Computed values

HSE06 hybrid DFT gives LaYTeO6 (P212121) a calculated least direct gap of 5.00 eV. HSE06 hybrid DFT predicts that Li2WO2(OH)4 (C2/m) has a calculated least direct gap of 4.18 eV. HSE06 hybrid DFT predicts that Al1 Ca2 Nb1 O6 (R-3) has a calculated least direct gap of 5.15 eV. HSE06 hybrid DFT predicts that Li17N6H (P31m) has a calculated least direct gap of 2.65 eV, a density of 1.66 g/cm³ and an energy above competing phases of 13 meV/atom. r2SCANh gives As4 Ca4 Sn1 (P-42_1c) a calculated least direct gap of 1.48 eV, a calculated band gap with spin-orbit coupling of 1.42 eV, a density of 3.83 g/cm³ and an energy above competing phases of 55 meV/atom. HSE06 hybrid DFT gives Cu10 Mn1 S13 Sb4 Sr1 (Fmm2) a calculated least direct gap of 1.90 eV, a density of 4.67 g/cm³ and an energy above competing phases of 32 meV/atom. r2SCAN meta-GGA predicts that CuV2O6 (P-1) has a calculated least direct gap of 1.34 eV. HSE06 hybrid DFT gives Li3 Ta1 Te4 (P-43m) a calculated least direct gap of 2.75 eV and a calculated band gap with spin-orbit coupling of 2.38 eV.